Calculated properties

PET-OMAD-S (machine-learned potential) gives Ag2ScY [P4/mmm, No. 123] a mixing enthalpy with respect to Pm-3m YAg and Pm-3m ScAg of 24.88 meV/atom.